formula & symmetry & system & method & remark & result \\
\hline
ZnTe & F-43m & -1.2% biaxial strain in the (001) plane & revPBE+D3(BJ) & - & frequency of the lowest Γ-point optical mode (negative values denote imaginary frequencies) 193.1 1/cm \\
AgAlSeS & I2₁2₁2₁, #24 & - & PBEsol & - & calculated energy gap 1.45 eV \\
B₄N₃P & Imm2, #44 & - & LDA & - & formation enthalpy -0.66 eV/atom \\
Sr2ZrNbO6 & P4/mmm & - & r2SCAN & - & electronic density of states near the Fermi level (within about 0.2 eV) 0.263 states/eV per atom \\
AlPS₂Te₂ & C2, #5 & +3% (001) biaxial strain & HSE06 & - & calculated lowest direct band-gap energy E_dir 1.037 eV \\
SrHfZn₆Ge₃ & P-6, #174 & - & PET-MAD-S 1.6 (machine-learned potential) & - & formation enthalpy -0.27 eV/atom \\
FeCo9 & P-6m2 & - & PBEsol & - & magnetization M 1.67 Bohr magnetons per atom \\
SnGeS₂Se₂ & Pm, #6 & uniaxial strain ∥ [001]: +2.4% & PBE+D3(BJ) & - & V/N 22.6 A^3/atom \\
Ga₅AlP₄As₂ & Cm, #8 & - & r2SCAN & - & V/N 21.1 A^3/atom \\
InAlGa₂Sb₄ & Cm, #8 & - & MACE-MPA-0 (machine-learned potential) & - & bulk elastic modulus 47 GPa \\
CdZrO₃ & R3c, #161 & - & PBEsol & - & m_h* (harmonic average over directions) 2.275 m₀; G_Hill 66.85 GPa; VRH-averaged elastic modulus E 177.9 GPa; C11 294.8 GPa; C12 157.1 GPa \\
In2Ga2SSe3 & P3m1 & +0.5% uniaxial strain along [1-100] & r²SCAN+D4 & - & E(ε) − E(0) 0.152 meV atom⁻¹; applied uniaxial stress (σ > 0 for tension) 0.370 GPa \\
Li₈PbO₆ & R-3, #148 & [1-100], [0001] shear strain component = +6.75% & PBE+D3 & - & electron effective mass 0.68 m₀ \\
alpha-GeTe & R3m & - & PET-MAD-S 1.6 (machine-learned potential) & - & frequency of the lowest Γ-point optical mode (negative values denote imaginary frequencies) 111.2 1/cm \\
Zr₂Nb₃N₅ & R-3m, #166 & - & PBE & - & V/N 11.3 A^3/atom \\
In₂Ga₂As₃Sb & Amm2, #38 & - & PBE & - & V/N 28.3 A^3/atom \\
HfTa₃NbC₅ & I4mm, #107 & - & PBEsol & - & a-axis length 3.165 Å; c-axis length 22.35 Å; volumetric mass density 12.97 g/cm³; mean nearest-neighbour distance 2.219 Å; d_min(Ta–first shell) 2.201 Å; maximum first-shell Ta–neighbour separation r_max 2.238 Å \\
VN & P6₃/mmc, #194 & external pressure of 9 GPa & PBE & doubtful: it includes the strain energy of another functional's geometry & ΔH relative to the NaCl-type structure -85.41 meV atom⁻¹ \\
Ti₅CN₄ & I4/m, #87 & -0.8% (001) biaxial strain & CHGNet 0.3.0 (machine-learned potential) & - & V/N 9.6 A^3/atom \\
RuCoCuAl3 & Amm2 & +2.4% uniaxial strain along [100], other dimensions held & PBE & - & mean nearest-neighbour distance 2.546 Å; d_min(Cu–first shell) 2.578 Å; maximum first-shell Cu–neighbour separation r_max 3.079 Å \\
Y₂Se₂HI & Pmm2, #25 & - & PBE & - & calculated energy gap 0.20 eV \\
Nb₄AlC₃ & P6₃/mmc, #194 & [1-100], [11-20] shear strain component = +2.4% & MACE-MPA-0 (machine-learned potential) & - & E(ε) − E(0) 2.960 meV atom⁻¹; σ_shear 3.017 GPa \\
Na2PtO2 & Immm & +1% uniaxial strain along [001] & HSE06 & doubtful: the k-points may have missed a band edge, or a crossing of bands & calculated energy gap 3.14 eV \\
SnBi₂Te₄ & I-4m2, #119 & uniaxial strain ∥ [001]: -0.5% & PBE & - & E(ε) − E(0) 0.268 meV atom⁻¹; applied uniaxial stress (σ > 0 for tension) -0.420 GPa \\